rev-vdW-DF2 predicts that Hf(NH₂)Cl₄* dissociation to Hf(NH₂)Cl₃* + Cl* on the HfN(100) surface exposing both Hf and N (remark: the program warned about an electronic state) has a Hf–Cl distance in the transition state, breaking bond of 3.31 Å, an abs(ν_imag) at the TS, rigid slab of 68 cm-1, a net adsorbate charge at the transition state from Bader analysis of -1.32 e and a zero-point energy correction to the forward activation energy of -0.01 eV.